Computed values

[r²SCAN] amorphous InGaZnO4 of low density (4.75 g/cm³), O atom (bonded to 2 Ga and 1 Zn; 2.56 Å from the defect) at an O vacancy (charge +2; the missing O was bonded to 1 In, 1 Ga and 1 Zn; nearest metals In at 2.3 Å, Zn at 2.4 Å, Ga at 2.7 Å, Zn at 2.9 Å and Zn at 3.5 Å) (remark: not checked against measurements; a learned potential made the glass; includes a lasting rearrangement of the glass; without the cell's charged background, about 0.2 eV higher per unit of positive charge; with the core hole its sign may differ): O 1s binding energy shift in the initial-state approximation, relative to the O mean in the pristine film = 0.67 eV, O 1s binding energy shift in the initial-state approximation, relative to the same atom without the defect = 0.36 eV